First-principles data

Compound, Case, Method, Remark, ¹⁷O quadrupolar coupling constant C_Q [MHz], EFG tensor asymmetry
amorphous InGaZnO4, "O atom (neighbours In at 2.11 Å (which has 5 O), In at 2.12 Å (5 O), In at 2.13 Å (5 O); 2.81 Å from the defect) at an O vacancy (charge 0; the missing O was bonded to 1 In, 1 Ga and 1 Zn; nearest metals Ga at 1.7 Å, Zn at 1.8 Å, In at 2.4 Å, Zn at 3.2 Å and In at 3.4 Å)", LAK on r2SCAN geometries, such values missed their lab check; a learned potential made the glass, 5.48, 0.46